Computed values

Crystal & Symmetry & Method & Remark & Mixing enthalpy with respect to P4/mmm Cu2NiAl3 and P4/mmm Cu2AgAl3 [meV/atom] \\
\hline
Al6AgNiCu4 & I4/mmm, tetragonal & DFT (r2SCAN) & doubtful: the cell and its end members may not have kept one structure & 35.52 \\